DFT results

La₃Ag₂Al₇ (R3̄m, rhombohedral), V_Al× (6-fold site), 48-atom cell / DFT (PBEsol) / DOS within ~0.4 eV of EF 0.477 states/eV per atom
Pt₄Cu₃Al (C2/m, monoclinic), Au_Pt, 1 in 16 / DFT-LDA / DOS within ~0.4 eV of EF 0.411 states/eV per atom
Co₂ZnGe (P4/mmm, tetragonal) / DFT (PBEsol) (remark: doubtful: the cells may be in different spin or electronic states, so their differences needn't come from the stated change) / DOS within ~0.4 eV of EF 0.615 states/eV per atom
Sr2N2Cl (C2/c), neutral Cl-on-N antisite, 30-atom cell / SG4 / DOS within ~0.4 eV of EF 0.314 states/eV per atom
alpha-TiCr₂ / SG4 / DOS within ~0.4 eV of EF 0.676 states/eV per atom
La₃Au₈Al₃ (P1̄, triclinic), V_Au× (site 1 of 4), 28-atom cell / r2SCAN+SOC / DOS within ~0.4 eV of EF 0.502 states/eV per atom
Ti4As3 (I-43d), neutral Ti-on-As antisite, 28-atom cell / DFT-LDA / DOS within ~0.4 eV of EF 0.843 states/eV per atom
La₂Pd₃ZnSn₄ (C222, orthorhombic), Pt_Pd (5-fold site), 1 in 9 / BEEF-vdW / DOS within ~0.4 eV of EF 0.479 states/eV per atom
MoNi₅ (F4̄3m, cubic), Nb_Mo, 1 in 4 / HSE06 hybrid DFT / DOS within ~0.4 eV of EF 0.545 states/eV per atom
In2AlSb3 (P1), Ge substituting for Al, 1 in 6 / DFT-LDA / DOS within ~0.4 eV of EF 0.403 states/eV per atom
NiCu₃ (I4/mmm, tetragonal) / r2SCAN meta-GGA / DOS within ~0.4 eV of EF 0.561 states/eV per atom
TiMo₃S₂Se₆ (Cm, monoclinic), Cl_S (next to 1 Mo and 2 Ti), 1 in 4 / GFN1-xTB (tight binding) (remark: doubtful: it relaxed to a cell whose proportions differ from the given one's by over 8%) / DOS within ~0.4 eV of EF 0.427 states/eV per atom
ScTe (scandium monotelluride) (P6₃/mmc, hexagonal), W_Sc, 6.25% W / r2SCAN meta-GGA / DOS within ~0.4 eV of EF 0.682 states/eV per atom
La₃GeS₂ (P3̄m1, trigonal), Bi_Ge, 1 in 4 / optPBE-vdW / DOS within ~0.4 eV of EF 0.523 states/eV per atom
MnCr₂GeSe₆ (R3, rhombohedral) / r2SCAN meta-GGA / DOS within ~0.4 eV of EF 0.345 states/eV per atom / DOS spin polarization near EF 39.10 % / highest spin magnetic moment among all atomic sites 4.019 μ_B
CsTe₂O₆ (Fd3̄m, cubic), V_Te×, 36-atom cell / DFT (PBEsol) / DOS within ~0.4 eV of EF 0.525 states/eV per atom
Ag7Cu (Fm-3m), neutral N interstitial, 32-atom cell / r2SCAN meta-GGA / DOS within ~0.4 eV of EF 0.303 states/eV per atom
FeCoNi₂B₂ (Cm, monoclinic), Ir_Co, 1 in 6 / HISS / DOS within ~0.4 eV of EF 0.183 states/eV per atom / DOS spin polarization near EF 12.27 % / highest spin magnetic moment among all atomic sites 3.107 μ_B
MgV₂O₄ (I4₁/amd, tetragonal), Hf_V, 1 in 8 / HSE06 hybrid DFT / DOS within ~0.4 eV of EF 0.064 states/eV per atom / DOS spin polarization near EF 99.73 % / total spin magnetic moment of the cell 3 μ_B / highest spin magnetic moment among all atomic sites 1.780 μ_B
PdAuSnBi (P3m1) / BEEF-vdW / DOS within ~0.4 eV of EF 0.452 states/eV per atom
RbWCl6 (R-3m) / HSE06 hybrid DFT (remark: doubtful: the cells may be in different spin or electronic states, so their differences needn't come from the stated change) / DOS within ~0.4 eV of EF 0.461 states/eV per atom
Ru₂Ni₃PtAl₆ (P4/mmm, tetragonal) / LDA (VWN) / DOS within ~0.4 eV of EF 0.387 states/eV per atom
SrMgGa (Pnma, orthorhombic) / SCAN+rVV10 / DOS within ~0.4 eV of EF 0.660 states/eV per atom
Tl₅Te₃ (I4/mcm, tetragonal) / LAK / DOS within ~0.4 eV of EF 0.385 states/eV per atom
La₂Ni₂GeAs (P6̄m2, hexagonal), Al_Ge, 1 in 4 / DFT (PBEsol) / DOS within ~0.4 eV of EF 0.736 states/eV per atom
Pt3In2 (P63/mmc), Ga substituting for Pt, 1 in 24 / r2SCAN+D3(BJ) / DOS within ~0.4 eV of EF 0.250 states/eV per atom
BaAl₂Ge₂ (I4/mmm, tetragonal), Si_Ge, 1 in 10 / DFT (PBEsol) / DOS within ~0.4 eV of EF 0.248 states/eV per atom
Sr₂Mg₆Sn₃ (P6̄2m, hexagonal) / r2SCAN+rVV10 / DOS within ~0.4 eV of EF 0.295 states/eV per atom
In5S8 (I-4m2) / optB88-vdW / DOS within ~0.4 eV of EF 0.710 states/eV per atom
IrCuAl₂ (Cmme, orthorhombic), V_Al× (14-fold site), 32-atom cell / HSEsol+SOC / DOS within ~0.4 eV of EF 0.178 states/eV per atom
Ru₄IrNiAl₆ (P4mm, tetragonal), V_Al× (site 1 of 6), 48-atom cell / r2SCAN meta-GGA / DOS within ~0.4 eV of EF 0.577 states/eV per atom
Mo₂RhAl (P4/mmm, tetragonal) / HSE06 hybrid DFT / DOS within ~0.4 eV of EF 0.440 states/eV per atom